| Crystal | Symmetry | Method | Remark | Energy of mixing from YZn and CuZn in the Pm-3m structure [meV/atom] |
|---|---|---|---|---|
| cubic YCuZn<sub>2</sub> | Fm-3m, No. 225 | PW91 | doubtful: the cell and its end members may not have kept one structure | 12.70 |